Calculated properties

At the HSE06 level, Si on Ga's site next to interstitial H in zinc-blende GaP [F-43m] (charge +1, spin 1/2, about C3v symmetry) (remark: this charge is never the stable one) shows a spin population summed over all Ga atoms of 0.10 electrons, a spin population summed over all H atoms of 0.15 electrons, a spin population summed over all P atoms of 0.54 electrons and a spin population summed over all Si atoms of 0.22 electrons.
At the DD-PBE0 on HSE06 geometries level, a Rh-for-Ga substitution in wurtzite GaN [P6$_3$mc, #186] (spin-3/2 defect with charge -1 in a roughly C_3v configuration) shows a spin population summed over all Ga atoms of 0.13 electrons, a spin population summed over all N atoms of 0.80 electrons and a spin population summed over all Rh atoms of 2.07 electrons.
At the PBEsol on HSE06 geometries level, a Se-for-O substitution in β-Ga$_2$O$_3$ (q = +3, S = 1/2, 3-fold coordinated O site with a mean Ga–O distance of 1.91 Å, approximate C1 symmetry) (remark: this charge is never the stable one) shows a spin population summed over all Ga atoms of 0.04 electrons, a spin population summed over all O atoms of 0.46 electrons and a spin population summed over all Se atoms of 0.50 electrons.